Calculated properties

| compound | system | functional | remark | ω_harm (intensity-weighted mean) [1/cm] |
|---|---|---|---|---|
| α-cristobalite SiO2(101) with 4.9 single silanols per nm² | band of the O-H stretch of OH bonded to Al (2 modes per cell) at the reacting site before the step Al-O-H* + Hf(NMe2)4 → Al-O-Hf(NMe2)3* + HNMe2 (earlier: AlMe3 monomer binds at O-H and loses Me as CH4, then H2O replaces the grafted group's Me with OH, releasing CH4 (twice)), 1.6 nm² cell | DFT (PBEsol) | such values missed their lab check in r2SCAN+rVV10 | 3784 |